Task: estimate the DFT-HSE06 result for a vanadium substitutional on aluminum in AlAs (aluminum arsenide).
Answer: 300 K emission peak width (FWHM) for capture of a VBM hole by the -1 charge state 0.26 eV

Task: estimate the r2SCAN+rVV10 with HSE06 band edges result for a zirconium substitutional on terbium in CsTbZnSe₃ [Cmcm, #63].
Answer: 300 K emission peak width (FWHM) for capture of a VBM hole by the 0 charge state 0.32 eV

Task: estimate the r2SCAN+rVV10 with HSE06 band edges result for a vacancy on the tellurium sublattice in zinc-blende magnesium telluride (remark: further charges may be stable).
Answer: 300 K emission peak width (FWHM) for capture of a VBM hole by the +1 charge state 0.56 eV

Q: What does DFT-HSE06 give for a nickel substitutional on hafnium in OI-hafnium oxide?
A: The PL FWHM (300 K, electron capture, initial charge -1) is 0.65 eV.

Q: What does r2SCAN with HSE06 band edges give for a tin substitutional on bismuth in BiScO₃ (bismuth scandate) [R3c, #161]?
A: The PL FWHM (300 K, electron capture, initial charge 0) is 0.65 eV.

Task: estimate the r2SCAN+rVV10 with HSE06 band edges result for Co on Hg's site in Hg2BeTe3 [Cmc21].
Answer: 300 K emission peak width (FWHM) for capture of a VBM hole by the -1 charge state 0.22 eV

Q: What does r2SCAN with HSE06 band edges give for a fluorine substitutional on sulfur in YPS₄ (yttrium thiophosphate) [I4₁/acd, #142] (32g site at (0.09, 0.11, 0.0))?
A: The PL FWHM (300 K, electron capture, initial charge 0) is 0.55 eV.

Task: estimate the r2SCAN with HSE06 band edges result for a vacancy on the selenium sublattice in BaCuSeF [P4/nmm, #129].
Answer: PL FWHM (300 K, electron capture, initial charge +2) 0.39 eV

Q: What does r2SCAN with HSE06 band edges give for Ni on Ti's site in CaTi2O5 [Pbam] (site 4h at 0.12 0.64 0.5) (remark: further charges may be stable)?
A: The 300 K emission peak width (FWHM) for capture of a VBM hole by the -2 charge state is 0.64 eV.

Q: What does r2SCAN with HSE06 band edges give for a vacancy on the sulfur sublattice in sulvanite-type copper tantalum sulfide [P-43m, #215]?
A: The PL FWHM (300 K, electron capture, initial charge +1) is 0.36 eV.

Task: estimate the r2SCAN with HSE06 band edges result for a vacancy on the scandium sublattice in CaSc₂TiO₆ [R3, #146] (Wyckoff site 3a, x = 0, y = 0, z = 0.72) (remark: further charges may be stable).
Answer: PL FWHM (300 K, electron capture, initial charge 0) 0.83 eV

Task: estimate the r2SCAN with HSE06 band edges result for antisite tin on the calcium sublattice in CaSnF₆ [Fm-3m, #225] (remark: further charges may be stable).
Answer: 300 K emission peak width (FWHM) for capture of a VBM hole by the 0 charge state 0.82 eV